Computed values

With DFT (PBEsol), we obtain for tetragonal LaY3O in P4/mmm, No. 123 a calculated band-gap energy of 0.00 eV. Calculations on BaHfPb2O6 in P4mm with PBEsol0 yield a calculated band-gap energy of 2.36 eV. Calculations on tetragonal Na3H2F in I4/mmm, No. 139 with HISS yield a calculated band-gap energy of 5.71 eV. With DFT (PBEsol), we obtain for trigonal CaCo2As2 in P-3m1, No. 164 a calculated band-gap energy of 0.00 eV. With hybrid DFT (HSE06), we obtain for tetragonal InAuSb2 in P-4m2, No. 115 a calculated band-gap energy of 0.00 eV. Calculations on Y2CuIn in Fm-3m with MS-PBEl yield a calculated band-gap energy of 0.00 eV. With hybrid DFT (HSE06), we obtain for orthorhombic CuGe2P3 in Imm2, No. 44 (at the lattice parameters of CuSi2P3) (remark: doubtful) a calculated band-gap energy of 0.49 eV. Experimentally, unstrained CuGe2P3 (phase not stated) has a band gap of 0.9 eV (298 K). With r2SCAN0, we obtain for rhombohedral SrAlGaB2O7 in R3, No. 146 (+3% biaxial strain parallel to (0001)) a calculated band-gap energy of 7.07 eV.